Computed values

## a-SiOC (9 at.% C, H-free, Si₄₂C₁₀O₆₄ supercell), one triplet O2 molecule, min.-energy site, 1 cell, d(center–nearest atom) = 3.1 Å in pristine glass, min. contact d(O···O) = 3.02 Å
PBE0-D3(BJ) on r2SCAN+rVV10 geometries results
remark: not checked against measurements; the glass is a bond-switching model; the search can miss sites where the gas takes an electron or reacts
dissolution energy (referenced to the free gas, negative if favorable): -0.20 eV

## reaction Ir(EtCp)(chd)(g) + 9/2 H2(g) → Ir(s) + 13/2 C2H4(g), chd: 1,3-cyclohexadiene
ωB97M-V with measured sublimation enthalpies results
remark: this method missed its lab check
reaction enthalpy ΔH at T = 298 K: 1.41 eV

## nonpolar o-phase (Pbcn) Hf₀.₅Zr₀.₅O₂ (001) film with 5 layers of metal ions and vacuum on both sides, pristine surface, alternating planes of hafnium and zirconium, indexed using lattice parameters 5.0, 5.7 and 5.2 Å
r2SCAN+rVV10 results
remark: not checked against measurements
surface stress σ_s parallel to the 4.95 Å side of the cell (+ tensile, − compressive): 1.29 N/m
tension-positive surface stress at right angles to the cell's 4.95 Å side: -1.58 N/m
magnitude of the surface stress f_xy (x along the 4.95 Å cell edge): 0.00 N/m

## the reaction SiBr2I2* → SiBr2I* + I* on Si-terminated tetragonal MoSi2(112)
harmonic transition-state theory on r2SCAN+rVV10//rev-vdW-DF2 results
remark: the same calculation in rev-vdW-DF2 missed its lab check on barriers
common logarithm of the rate constant of the back reaction in s⁻¹ per site, at 300 °C and unit coverages: 1.4
log10 of the reactive sticking coefficient at 300 °C: 0.0

## diamond (space group Fd-3m) doped with 1.56 at.% substitutional boron on carbon sites (2.8×10²¹ atoms/cm³), periodic neutral impurities, r2SCAN lattice of the undoped host, spin-orbit coupling neglected
HSE06 on r2SCAN geometries results
remark: not checked against measurements
rigid-band E_V − E_F of the undoped host at the same hole density: 0.536 eV
electronic density of states at E_F from the undoped band structure, held rigid with the same number of valence band holes: 8.1e+21 per eV per cm³

## GaN(0001) with three F for every four top Ga atoms and adsorbed SiH₄, molecular adsorption, coverage 0.95 nm⁻²
r2SCAN+rVV10 results
remark: the slab has an unscreened polarization field; at best metastable, as a reacted form is lower in r2SCAN+rVV10; a bond of the surface opens
q_ads (Bader, net): 0.18 e
vacuum level shift upon adsorption: -0.67 eV

## amorphous Ta2O5 with 4.7 OH per nm², reaction O-H* + Hf(NMe2)4 → O-Hf(NMe2)3* + HNMe2 (Hf(NMe2)4 = tetrakis(dimethylamido)hafnium) at a full inhibitor layer of bis(dimethylamino)dimethylsilane (bound by SiMe2(NMe2)2 + H* → SiC4H12N* + C2H7N; 3.1 per nm²), less one molecule per cell,, 1.27 nm² cell, gas at 10 Pa
transition-state theory on HSE06-D3(BJ)//r2SCAN+rVV10 results
remark: not checked against measurements; from a constrained structure, not a true saddle; one patch of a glass that a learned potential made; the slab has a lower form; with estimated vibrations
log10(r_net / s⁻¹) per site at 150 °C, competing reactions neglected: -1.1
log10(r_net / s⁻¹) per site at 250 °C, competing reactions neglected: -2.2
log10(r_net / s⁻¹) per site at 350 °C, competing reactions neglected: -2.9

## 3C-SiC in F-43m, B on Si's site, in its lowest form at each charge
HSE06 results
remark: not checked against measurements
one third of the trace of the isotropic elastic dipole tensor, Tr(P)/3, in the -1 charge state with the Fermi energy at the valence-band edge (positive if the defect expands the lattice): -9.0 eV

## transition state of the gas-phase protolysis Pt(MeCp)(CH3)3 + HN(CH3)2 → Pt(N(CH3)2)(MeCp)(CH3)2 + CH4, singlet PES
ωB97X-D3(BJ) results
incipient H–C bond distance: 1.37 angstrom
BO_Mayer(H–C) of the forming bond: 0.53

## chlorinated monoclinic HfO2(-111), with 9.2 Cl per nm², reaction Hf(Me2amd)2* + Cl* + H(Me2amd)(g) → Hf(Me2amd)3* + HCl(g) (Me2amd = N,N'-dimethylacetamidinate) at a top Hf atom (originally bonded to 4 O and 3 Cl), 1.31 nm² cell
RPBE//r2SCAN+rVV10 results
remark: not checked against measurements; includes the strain of a crowded layer; may include a rearrangement of the surface
ligand-uptake reaction energy: 0.35 eV

## (0001)-oriented α-Al₂O₃ with a hydroxylated surface, 15.3 bridge-bonded OH per nm², reaction O-AlMe(OiPr)* → O-AlMe(OH)* + MeCH=CH2 (alkene elimination; following O-H* + AlMe2(OiPr) → O-AlMe(OiPr)* + CH4; the grafted Al is bonded to one O and one OH of the surface), 1.37 nm² slab cell
r2SCAN+rVV10 results
TS bond distance O-H, shorter of the two bonds formed in the reaction: 0.97 angstrom
TS bond distance O-H, longer of the two bonds formed in the reaction: 1.04 angstrom
transition-state interatomic distance of the O–C bond broken in the reaction: 1.67 angstrom
transition-state interatomic distance of the C–H bond broken in the reaction: 1.78 angstrom
transition-state interatomic distance of the O–H bond broken in the reaction: 1.99 angstrom
lower bound on the imaginary frequency of the transition state: 232 cm-1

## pristine monoclinic ZrO₂(-111), ligand transfer O* + Hacac → O-H* + acac*, which hands acac to a top Zr atom (originally bonded to 6 O), lateral cell area of 1.33 nm²
RPBE//r2SCAN+rVV10 results
remark: not checked against measurements
adsorption energy of the reactant in the initial state, negative when bound: -0.01 eV
reaction energy from the separated reactants to the product: -0.50 eV
reaction energy (from the separated reactants to the product, in the surface's lowest form found): -0.78 eV

## single F-for-O substitution in an amorphous oxide with cation composition In:Ga:Zn = 5:1:3, fourfold O site in the pristine host, with Zn at 2.06 Å and In at 2.09, 2.12 and 2.46 Å
DD-PBE0 results
remark: a learned potential made the glass; not checked against measurements; one site in one model
(+/−) charge transition level below the CBM: -0.61 eV

## gas-phase reaction B(OSiMe3)3 → B(OSiMe3)2 + OSiMe3
ωB97M(2)//PBE0-D3(BJ) results
remark: not checked against measurements
BDE at 298 K: 630.0 kJ/mol

## orthorhombic Pca2_1 Hf₀.₅Zr₀.₅O₂ with La and Ce on 12.5% and 6.25% of the cation sites and compensating V_O on 3.12% of the O sites, relaxed lattice parameters and positions (zero stress), one Hf₁₃Zr₁₃La₄Ce₂O₆₂ SQS, no configurational averaging
PBEsol results
remark: not checked against measurements; the polar phase is strongly distorted
average high-frequency dielectric constant ε_∞: 5.41

## gaseous NiCp⁻, triplet, anion of: (cyclopentadienyl)nickel
ωB97X-D3(BJ) results
remark: a ground state's spin is unsure
Hirshfeld charge q(Ni): -0.37 e
net Hirshfeld charge on the C₅H₅ ligand: -0.63 e
Hirshfeld N_α − N_β for the Ni atom: 1.79
Cp spin population (Hirshfeld): 0.21